* B2 RuAl [Pm-3m], Y substituting for Ru, 1 in 16: OFR2 substitutional energy 1.49 eV
* Mn$_4$MoV [F$\bar{4}$3m], point defect $\mathrm{Ti_{Mn}}$, 1 out of 16: GGA-PBEsol substitutional energy 0.50 eV
* AgO$_3$V [C2/c], point defect $\mathrm{Ta_{V}}$, 1 out of 8: GAM (remark: doubtful: it includes the strain energy of another functional's geometry) substitutional energy -1.04 eV
* HfMo$_3$Nb$_2$ [P4/mmm], point defect $\mathrm{Mn_{Nb}}$, 1 out of 8: r2SCAN-L substitutional energy 0.73 eV
* Ti2Sn3SSe9 [P1], P substituting for Se (site 6 of 9), 1 in 18: HSE06+D3(BJ) substitutional energy 1.93 eV
* CLaSi$_2$V$_2$ [P4/mmm], point defect $\mathrm{Ge_{Si}}$, 1 out of 8: r2SCAN+SOC substitutional energy 0.04 eV
* chalcopyrite As$_2$CdSi, point defect $\mathrm{Te_{Cd}}$, 1 out of 8: HSE06 hybrid DFT (remark: doubtful: it includes the strain energy of another functional's geometry) substitutional energy 2.38 eV
* C$_5$Hf$_2$Ta$_4$ [C2/m], point defect $\mathrm{B_{C}}$ (next to 6 Hf), 1 out of 15: rev-vdW-DF2 (remark: doubtful: it includes the strain energy of another functional's geometry) substitutional energy 0.58 eV